Simulation summary

| Formula | Symmetry | System | Theory | Result |
|---|---|---|---|---|
| TiAlSnLaO6 | F-43m | -1% [111] uniaxial strain | SCAN | E_strained − E_unstrained -8.720 meV/atom; uniaxial tensile stress (negative in compression) -3.887 GPa |
| ordered Hg0.375Zn0.625Te | P3m1 | - | Stillinger-Weber (force field) | shear modulus (VRH average) 17.89 GPa; E_Hill 47.84 GPa; second-order elastic constant C11 78.98 GPa; second-order elastic constant C12 38.93 GPa; second-order elastic constant C13 33.48 GPa; second-order elastic constant C33 71.98 GPa |